Calculations on the band of the bend of CH bonded to two C and Ru (mixed with the C-C stretch of CH bonded to two C and Ru; the highest in wavenumber of 3 such; 2 modes per cell) at the reacting site before the step O-H* + O-Ru(EtCp)* → (O)2Ru* + EtCpH (earlier: Ru(EtCp)(dmpd) binds at O-H and loses dmpd as Hdmpd; dmpd = 2,4-dimethylpentadienyl) on amorphous SiO2 with 4.1 OH per nm² (1.5 nm² cell) with r2SCAN+rVV10 (remark: not checked against measurements; one small patch, and a learned potential made the glass) yield an infrared intensity per cell for polarization perpendicular to the surface of 0.8 km/mol.